DFT results

According to MACE-MPA-0 (machine-learned potential), Pt₅Co in P4/mmm has a minimum optical phonon frequency ω_min at the Γ point (imaginary modes negative) of 53.87 1/cm. At the DFT-PBEsol level, Cd₂BaP₂ in P-3m1 ((11-20)-plane biaxial strain: -3%) shows a minimum optical phonon frequency ω_min at the Γ point (imaginary modes negative) of 70.95 1/cm. According to DFT-HSE06, K2CuCoH6 in P-3m1 has a minimum optical phonon frequency ω_min at the Γ point (imaginary modes negative) of 52.56 1/cm. According to MACE-MPA-0+D3(BJ) (machine-learned potential), C₇H₈N₄Te in P2₁ has a minimum optical phonon frequency ω_min at the Γ point (imaginary modes negative) of 39.22 1/cm. At the GFN1-xTB (tight binding) level, HgPb₃Se₄ in P1 (remark: doubtful) shows a minimum optical phonon frequency ω_min at the Γ point (imaginary modes negative) of 36.52 1/cm. At the DFT-PBEsol level, TiFr₂H₆ in P-3m1 shows a minimum optical phonon frequency ω_min at the Γ point (imaginary modes negative) of -742.9 1/cm. At the PET-OMat-S (machine-learned potential) level, Cr3Fe in Pm-3n shows a minimum optical phonon frequency ω_min at the Γ point (imaginary modes negative) of 163.3 1/cm. According to vdW-DF, IrTeBr in P3m1 has a minimum optical phonon frequency ω_min at the Γ point (imaginary modes negative) of 102.4 1/cm. According to DFT-PBEsol, LaGeTaO₆ in P4₂nm has a minimum optical phonon frequency ω_min at the Γ point (imaginary modes negative) of -55.48 1/cm, a mean electronic dielectric constant ε_∞ of 4.935, a directionally averaged long-wavelength refractive index of 2.221 and a signed birefringence (n_ε − n_ω) of 0.027. At the PET-OMat-S (machine-learned potential) level, Fe₆ZrGe₄Si₂ in P6/mmm shows a minimum optical phonon frequency ω_min at the Γ point (imaginary modes negative) of 108.0 1/cm. According to DFT-PBEsol, AgPd₂Sr₂ in P4/mbm has a minimum optical phonon frequency ω_min at the Γ point (imaginary modes negative) of 40.49 1/cm. According to DFT-PBEsol, PtRh₄Si₂ in R-3m has a minimum optical phonon frequency ω_min at the Γ point (imaginary modes negative) of 124.1 1/cm.